Within HSE06, RbCoSeCl6 [No. 1] is found to have a theoretical least direct gap of 1.73 eV.

Within HSE06, Li2CaNiF6 [No. 146] is found to have a theoretical least direct gap of 6.60 eV.

Na3TlPa2Te6 [C2/m] was studied in HSE06, where its theoretical least direct gap equals 1.44 eV.

Within HSE06, C8H16Mn3N6O16 [P-1] is found to have a theoretical least direct gap of 3.78 eV.